Calculated properties

[PBEsol] cubic VCsCl6(110) surface (F-43m, No. 216), t_film = 14.2 Å: surface energy = 0.0 J/m2